Q: What does r2SCAN+rVV10 give for the etch step (*O)3SiF + HF(g) → (*O)2SiF2 + *OH (HF breaking the Si-O back bond, with a neighbouring group of the surface as the proton's relay) on amorphous SiO2 terminated with free OH groups at 1.4 per nm² (at the silicon atom that originally has one 1.58 Å Si-F bond and 1.63, 1.63 and 1.65 Å Si-O bonds, losing the 1.63 Å bond, 1.45 nm² per cell) (remark: one patch of a glass that a learned potential made; one site of one small amorphous model; other bonds change too; the product has a lower form; the surface is metastable, as it has a lower form)?
A: The Δμ_z per cell (surface with adsorbed products − initial surface, z pointing out of the surface) is 0.02 e Å.

Task: estimate the r2SCAN+rVV10 result for the etch step (*N)2(*NH)Si(OH) + H2O(g) → (*N)2Si(OH)2···*NH2 (H2O adding across the Si-N back bond (to *NH), with a neighbouring group of the surface as the proton's relay) on (0001) surface of β-Si3N4 terminated by OH (6.0 nm⁻²) and NH (6.0 nm⁻²) (computational cell spanning 1.50 nm² in the surface plane) (remark: the surface is metastable, as it has a lower form).
Answer: change in outward dipole moment per cell from the initial surface to the transition state 0.05 e Å and Δμ_z per cell (surface with adsorbed products − initial surface, z pointing out of the surface) 0.14 e Å

Q: What does r2SCAN+rVV10 give for the reaction GaCH3(g) + H* → GaH(CH3)* (insertion in a surface bond) at a surface Ge atom next to Si on 2×1-reconstructed silicon (001) surface passivated with hydrogen (calculated in a cell of 2.36 square nanometers)?
A: The change in outward dipole moment per cell from the initial surface to the transition state is 0.19 e Å, the Hirshfeld charge on the reacting Ge atom in the transition state is -0.01 e, the Hirshfeld charge on the reacting H atom in the transition state is -0.07 e, the Hirshfeld charge on the reacting Ga atom in the transition state is 0.25 e and the change in the cell's outward dipole (with the products adsorbed, from the surface before the step) is 0.13 e Å.

Q: What does r2SCAN+rVV10 give for the etch step (*Si)(*SiH)2SiF + HF(g) + NH3(g) → (*Si)(*SiH)SiF2 + *SiH2 + NH3(g) (HF breaking the Si-Si chain bond, with NH3 as the proton's relay) on H-Si(110) surface with each top Si atom singly terminated (computational cell spanning 1.25 nm² in the surface plane)?
A: The post-reaction outward dipole of the simulation cell minus that of the pre-reaction surface (any gas-phase product excluded) is -0.05 e Å.

Task: estimate the r2SCAN+rVV10 result for the etch step (*Ge)2(*GeCl)GeCl + NH3(g) → (*Ge)2(*GeCl)Ge(NH2) + HCl(g) (NH3 replacing Cl) on Cl-terminated Ge(100)-(2×1) (one Cl per dimer atom) (computational cell spanning 1.28 nm² in the surface plane).
Answer: post-reaction outward dipole of the simulation cell minus that of the pre-reaction surface (any gas-phase product excluded) 0.21 e Å

Task: estimate the r2SCAN+rVV10 result for the etch step NF3(g) → 3 F (each on 1 Ga) + N (on 1 N), which frees N2 (NF3 breaking its N-F bond) on clean GaN(10-10) surface (computational cell spanning 0.99 nm² in the surface plane).
Answer: Δμ_z per cell (surface with adsorbed products − initial surface, z pointing out of the surface) -0.93 e Å